| Formula | Theory | Remark | Result |
|---|---|---|---|
| reaction IrCp(CO)2* → Ir(cyclo[CCHCHCHCH])(CO)2* + H* on Ir(111) | harmonic transition-state theory on RPBE//rev-vdW-DF2 | - | log10 of the forward rate constant in s⁻¹ at 200 °C 7.2; log10 of the forward rate constant in s⁻¹ at 300 °C 8.3; log10 of the forward rate constant in s⁻¹ at 400 °C 9.1; log10 of the reverse rate coefficient in s⁻¹ per surface site at 300 °C, for unit coverages of the reacting species 4.1; log10 of the fraction of gas-phase collisions with the surface that lead to reaction at 300 °C 0.0 |
| loss of one H atom from adsorbed CHCHC(O)CHCCHC to the Ru(0001) surface, leaving CCHC(O)CHCCHC* and H* | harmonic transition-state theory on rev-vdW-DF2 | this method missed its lab check on barriers | log10 of the forward rate constant in s⁻¹ at 200 °C 11.4; log10 of the forward rate constant in s⁻¹ at 300 °C 11.7; log10 of the forward rate constant in s⁻¹ at 400 °C 12.0; log10 of the reverse rate coefficient in s⁻¹ per surface site at 300 °C, for unit coverages of the reacting species 7.9 |
| the reaction CH4* → CH3* + H* on Mo(110) | harmonic transition-state theory on r²SCAN+rVV10//rev-vdW-DF2 | the same calculation in rev-vdW-DF2 missed its lab check on barriers | log10 of the forward rate constant in s⁻¹ at 200 °C 4.5; log10 of the forward rate constant in s⁻¹ at 300 °C 5.4; log10 of the forward rate constant in s⁻¹ at 400 °C 6.0; log10 of the reverse rate coefficient in s⁻¹ per surface site at 300 °C, for unit coverages of the reacting species -0.6; log10 of the fraction of gas-phase collisions with the surface that lead to reaction at 300 °C -5.5 |
| *CH3C(C)N → *CH2C(C)N + *H on Al3Ta(110) (Al-terminated) | harmonic transition-state theory on r²SCAN+rVV10//rev-vdW-DF2 | the same calculation in rev-vdW-DF2 missed its lab check on barriers | log10 of the forward rate constant in s⁻¹ at 200 °C -2.5; log10 of the forward rate constant in s⁻¹ at 300 °C 0.1; log10 of the forward rate constant in s⁻¹ at 400 °C 1.9; log10 of the reverse rate coefficient in s⁻¹ per surface site at 300 °C, for unit coverages of the reacting species 8.3 |